{"formula": "rock-salt indium(III) nitride", "case": "+3% uniaxial strain along [110], other dimensions held", "xc": "HSE06 hybrid DFT", "average nearest-neighbor distance [Å]": 2.319, "minimum first-shell distance around In [Å]": 2.319, "largest In–ligand distance in the first coordination shell [Å]": 2.354}
{"formula": "LiCd2GaS4", "sg": "I-42m", "case": "+3% biaxial strain in the (001) plane, other dimensions held", "xc": "DFT-LDA", "calculated bandgap [eV]": 1.78}
{"formula": "intermetallic Zr4Cd", "sg": "I4/mmm", "xc": "r2SCAN+SOC", "mean atomic volume [Å³/atom]": 22.6}
{"formula": "GaInAsBi", "sg": "P3m1", "xc": "r2SCAN meta-GGA", "D_calc [g/cc]": 6.437, "average nearest-neighbor distance [Å]": 2.637, "lattice parameter a [Å]": 4.396, "c-axis lattice parameter [Å]": 21.67, "average nearest-neighbor distance at the 4-coordinate Bi site [Å]": 2.776}
{"formula": "Pt2Pd2Hg", "sg": "Immm", "xc": "r2SCAN+D3(BJ)", "density of states N(E) averaged over approximately E_F ± 0.2 eV [states/eV per atom]": 1.061}
{"formula": "strontium lead hafnium oxide SrPbHf2O6", "sg": "Imm2", "case": "+2% uniaxial strain along [001], other dimensions held", "xc": "HLE17", "calculated bandgap [eV]": 4.07}
{"formula": "La2AsSe", "sg": "Pmmn", "xc": "DFT (PBEsol)", "θ_D from the mean sound velocity [K]": 276.2}
{"formula": "BeZnSeTe", "sg": "Pmm2", "case": "+1.2% uniaxial strain along [001]", "xc": "DFT (PBEsol)", "mean atomic volume [Å³/atom]": 22.3}
{"formula": "Sr2MnPbTe4", "sg": "P2/m", "xc": "DFT (PBEsol)", "lowest Γ-point phonon frequency excluding acoustic modes (imaginary reported as negative) [cm-1]": 37.54}
{"formula": "GaAlAsSb", "sg": "Pmm2", "case": "-1.5% biaxial strain in the (001) plane", "xc": "PET-OMAD-S (machine-learned potential)", "average lattice thermal conductivity at 300 K [W m-1 K-1]": 29.03, "average lattice thermal conductivity of the isotopically pure crystal at 300 K [W m-1 K-1]": 29.48}
{"formula": "intermetallic VIrMn", "sg": "P63/mmc", "xc": "HSE06 hybrid DFT", "density of states N(E) averaged over approximately E_F ± 0.2 eV [states/eV per atom]": 0.721, "single-crystal elastic constant C11 [GPa]": 391.3, "single-crystal elastic constant C12 [GPa]": 402.4, "single-crystal elastic constant C13 [GPa]": 123.3, "single-crystal elastic constant C33 [GPa]": 635.7, "single-crystal elastic constant C44 [GPa]": 117.8}
{"formula": "AlSiTe3", "sg": "P-31m", "xc": "HISS+SOC", "calculated bandgap [eV]": 1.69}
{"formula": "zirconium tantalum aluminum carbide ZrTaAlC", "sg": "P63mc", "case": "on the lattice of TiTaAlC", "xc": "BEEF-vdW", "calculated bandgap [eV]": 0.00}
{"formula": "In3Al2P4Sb", "sg": "R3m", "case": "+4.5% biaxial strain in the (0001) plane", "xc": "DFT (PBEsol)", "density of states N(E) averaged over approximately E_F ± 0.2 eV [states/eV per atom]": 0.035, "strain energy E_s [meV atom⁻¹]": 37.68, "mean in-plane normal stress in the tension-positive convention [GPa]": 5.118}
{"formula": "InScCu2O2Te2", "sg": "P4mm", "case": "at 5 GPa", "xc": "DFT (PBEsol)", "density of states N(E) averaged over approximately E_F ± 0.2 eV [states/eV per atom]": 0.215}
{"formula": "beryllium magnesium zinc telluride BeMg2Zn2Te5", "sg": "R3m", "xc": "PET-OMat-S (machine-learned potential)", "bulk modulus K [GPa]": 40}
{"formula": "TaVMo2", "sg": "C2/m", "xc": "DFT (PBEsol)", "electron-phonon resistivity at 300 K [μΩ cm]": 6.4}
{"formula": "Al4PAs2Sb", "sg": "I-4", "xc": "DFT (PBEsol)", "remark": "doubtful", "static k value": 12.0}
{"formula": "Rb2AuCl", "sg": "R3m", "xc": "r2SCAN meta-GGA", "mean atomic volume [Å³/atom]": 38.8}
{"formula": "lutetium tantalum arsenide LuTaAs2", "sg": "P63/mmc", "xc": "DFT-LDA", "remark": "doubtful: it includes the strain energy of another functional's geometry", "formation energy per atom [eV/atom]": -0.86}
{"formula": "intermetallic AgCu2Sn2", "sg": "P-6m2", "xc": "HSE06 hybrid DFT", "calculated bandgap [eV]": 0.00}
{"formula": "intermetallic Mg6NiPtPd4", "sg": "I4/mmm", "case": "-0.8% uniaxial strain along [001]", "xc": "r2SCAN meta-GGA", "lowest Γ-point phonon frequency excluding acoustic modes (imaginary reported as negative) [cm-1]": 83.52}
{"formula": "ordered Mg0.5Zn0.5O", "sg": "Cmmm", "xc": "r2SCAN meta-GGA", "largest Zn–ligand distance in the first coordination shell [Å]": 2.010}
{"formula": "BaCdS2O8", "sg": "R-3", "xc": "MACE-MPA-0 (machine-learned potential)", "single-crystal elastic constant C44 [GPa]": 28.63, "ν_H": 0.283, "longitudinal wave speed c_L in a polycrystal [km s⁻¹]": 4.182, "polycrystalline shear wave velocity [km s⁻¹]": 2.302, "θ_D from the mean sound velocity [K]": 315.0}
{"formula": "LiAlTe2O8", "sg": "C2/m", "xc": "SevenNet-0+D3(BJ) (machine-learned potential)", "formation energy per atom [eV/atom]": -1.50}
{"formula": "NiSiO3", "sg": "R-3", "case": "-1.5% uniaxial strain along [0001]", "xc": "WC", "magnetic moment per atom [Bohr magnetons per atom]": 0.40}
{"formula": "palmierite-type Ba3Nb2O8", "sg": "R-3m", "case": "-2.4% biaxial strain in the (0001) plane, other dimensions held", "xc": "DFT (PBEsol)", "remark": "without LO-TO splitting", "highest optical phonon frequency at Γ [cm-1]": 865}
{"formula": "GaAlB2N4", "sg": "R3m", "case": "at 3 GPa", "xc": "DFT (PBEsol)", "mean atomic volume [Å³/atom]": 8.3}
{"formula": "rubidium potassium copper selenide RbKCu2Se2", "sg": "P-3m1", "xc": "DFT (PBEsol)", "formation energy per atom [eV/atom]": -0.65}
{"formula": "Mg2Hg2TeSe3", "sg": "Cm", "xc": "DFT (PBEsol)", "mean atomic volume [Å³/atom]": 28.9}
{"formula": "ordered CoSn0.25Si1.75", "sg": "P-43m", "xc": "DFT-LDA", "density of states N(E) averaged over approximately E_F ± 0.4 eV [states/eV per atom]": 0.342, "G_VRH [GPa]": 65.03, "VRH-averaged elastic modulus E [GPa]": 175.0, "maximum zone-centre phonon frequency ω_max of the modelled cell [cm-1]": 390.8, "CoSi2–CoSn2 mixing energy (Fm-3m endmembers as reference) [meV atom⁻¹]": 81.36, "ν_H": 0.345}
{"formula": "hafnium tin sulfide HfSnS4", "sg": "Pnc2", "xc": "r2SCAN meta-GGA", "mean atomic volume [Å³/atom]": 22.2}